Computed values

## near-interfacial H_i defect in the a-HfO2/single-layer WSe2 heterostructure, 0.4 Å into the monolayer WSe2 from interface 1, bonded to 1 O at charge +1, bonded to 1 Hf at charge -1
HSE06+D3(BJ) results
remark: one site in one model; its depth differs with its charge; this method missed its lab check
spacing of the (q/q−1) and (q+1/q) charge transition levels, U_eff = ε(q/q−1) − ε(q+1/q), at q = 0: -2.92 eV

## +2 charge state of the peroxide created when holes self-trap in amorphous 1:2:1 In-Ga-Zn oxide, localized within a few Å of a VBM O site, initially with d(O–Ga) = 1.88 Å and d(O–Zn) = 1.95, 2.00, 2.08 Å
DD-PBE0 results
remark: a learned potential made the glass; not checked against measurements, and a related check on crystals missed; a single hole may be bound too weakly; one site in one model; includes a lasting rearrangement of the glass; a lower form of another sort isn't counted
effective U of the defect: -1.74 eV

## V_As near the interface of Al2O3 with cation-terminated In0.5Ga0.5As(001), cation-terminated In0.5Ga0.5As(001)/Al2O3, lower face, interface 2, 7.9 Å inside the In0.5Ga0.5As, 2 Ga + 2 In site coordination
hybrid DFT (HSE06) results
remark: one site in one model; this method missed its lab check
spacing of the (q/q−1) and (q+1/q) charge transition levels, U_eff = ε(q/q−1) − ε(q+1/q), at q = +2: -0.57 eV
spacing of the (q/q−1) and (q+1/q) charge transition levels, U_eff = ε(q/q−1) − ε(q+1/q), at q = +1: 1.36 eV
spacing of the (q/q−1) and (q+1/q) charge transition levels, U_eff = ε(q/q−1) − ε(q+1/q), at q = 0: -0.11 eV

## O interstitial in amorphous In-Zn-O (In:Zn = 2:1), at a site where it rests at charge 0 as a peroxide ion, with O bonded to Zn at 1.96 Å, In at 2.20 Å, In at 2.56 Å, and O bonded to Zn at 2.03 Å, In at 2.23 Å
HSE06 (relaxed in HSE06) results
remark: a learned potential made the glass; not checked against measurements, and a related check on crystals missed; one site in one model; the glass itself moved as HSE06 relaxed it
effective U of the defect: -0.40 eV

## interstitial H near the a-ZrO2/a-Al2O3 interface, 3.3 Å from interface 1 in a-ZrO2, bonded to 1 O for q = +1 and to 2 Zr for q = -1
hybrid DFT (HSE06) results
remark: one site in one model; this method missed its lab check
spacing of the (q/q−1) and (q+1/q) charge transition levels, U_eff = ε(q/q−1) − ε(q+1/q), at q = 0: -3.87 eV

## V_S near the a-Al2O3/1L-MoS2 interface, 1.5 Å from interface 2 on the monolayer MoS2 side, 3-fold Mo-coordinated site
HSE06+D3(BJ) results
remark: one site in one model; a nearby site is lower; a lower state of another sort isn't counted; a broken-symmetry spin state; this method missed its lab check
spacing of the (q/q−1) and (q+1/q) charge transition levels, U_eff = ε(q/q−1) − ε(q+1/q), at q = 0: 1.32 eV
spacing of the (q/q−1) and (q+1/q) charge transition levels, U_eff = ε(q/q−1) − ε(q+1/q), at q = -1: 0.65 eV

## near-interface Si dangling bond with one O and two Si back-bonds at SiO2-covered Si0.75Ge0.25(001) strained to Si, located in Si0.75Ge0.25, interface 2 at a distance of 0.8 Å
HISS results
remark: one site in one model; the same calculation in HSE06 failed its lab check on Si and SiC
spacing of the (q/q−1) and (q+1/q) charge transition levels, U_eff = ε(q/q−1) − ε(q+1/q), at q = 0: 1.03 eV

## nitrogen incorporated in place of oxygen in the amorphous Ga2O3 network, at an O site with original Ga–O bond lengths of 1.90, 1.90 and 1.98 Å
HISS results
remark: a learned potential made the glass; not checked against measurements, and a related check on crystals missed; a single hole may be bound too weakly; one site in one model
effective U of the defect: 0.96 eV

## an O vacancy near the interface of nitrided SiO2 on the polar faces of 4H-SiC, 3.9 Å into the amorphous SiO2 from interface 1, the Si face, (0001), of 4H-SiC against nitrided SiO2, at a site bonded to 2 Si
HISS results
remark: one site in one model; not converged with the cell's size; the same calculation in HSE06 missed its lab check
spacing of the (q/q−1) and (q+1/q) charge transition levels, U_eff = ε(q/q−1) − ε(q+1/q), at q = +1: -0.90 eV

## Si dangling bond (backed by two Si and one O) near the interface of SiO2 on Si(001) under 1.5% biaxial tension, in the silicon, 0.8 Å away from interface 2
DFT (r2SCAN) results
remark: one site in one model; the same calculation in HSE06 failed its lab check
spacing of the (q/q−1) and (q+1/q) charge transition levels, U_eff = ε(q/q−1) − ε(q+1/q), at q = 0: 0.87 eV

## interstitial H near the interface of amorphous HfO2 on amorphous In3GaZn2O8, 3.0 Å into the amorphous In3GaZn2O8 from interface 1, bonded to 1 O at charge +1, bonded to 1 Hf + 1 Zn at charge -1
TASK results
remark: one site in one model; its depth differs with its charge; the same calculation in HSE06 missed its lab check
spacing of the (q/q−1) and (q+1/q) charge transition levels, U_eff = ε(q/q−1) − ε(q+1/q), at q = 0: -4.43 eV

## O interstitial in amorphous In-Ga-O (In:Ga = 3:1), at a site where it rests at charge 0 as a peroxide ion, with O bonded to In at 2.12 Å, In at 2.13 Å, In at 2.63 Å, and O bonded to In at 2.16 Å, In at 2.41 Å, In at 2.54 Å
HSE06 (relaxed in HSE06) results
remark: a learned potential made the glass; not checked against measurements, and a related check on crystals missed; one site in one model
effective U of the defect: -0.97 eV